GGA-PBEsol gives the W₂Ta₂C₃Si(010) surface (C2/m, #12) (4.6 Å film) a surface formation energy of 2.78 J/m².

HSE06 predicts that the PdNb₆Ta₅(001) surface (Immm, #71) (6.9 Å film) (remark: doubtful: it includes the strain energy of another functional's geometry) has a surface formation energy of 2.85 J/m².

r²SCAN+SOC gives the neutral point defect V_Pd (site 2 of 3) in Sn₂CuPd₅ (Pbam, #55) (32-atom cell, from the pure elements) (remark: doubtful: it includes the strain energy of another functional's geometry) an E_form of 1.18 eV.

HSE06 gives the (010) surface of La3Ni4Si2 (C2/m) (8.0 Å film) an electronic DOS in a window of about ±0.2 eV centered on the Fermi energy of 0.647 states/eV per atom.

HSE06 gives CuIn₂Cl₂Br₂ (I4/mmm, #139) a theoretical electronic band gap of 0.00 eV.

PBEsol+D3 gives the neutral point defect V_P (next to 4 Al) in Al₂GaP₃ (P3m1, #156) (24-atom cell, from the pure elements) (remark: doubtful: it includes the strain energy of another functional's geometry) an E_form of 3.99 eV.

GGA-PBEsol gives W4Rh5Zn (P4/mmm) (remark: without LO-TO splitting) an ω_max(Γ) of 241 1/cm.

LDA gives Sr2Pd4As3 (I-4m2) (remark: doubtful: it includes the strain energy of another functional's geometry) an E_f of -0.82 eV/atom.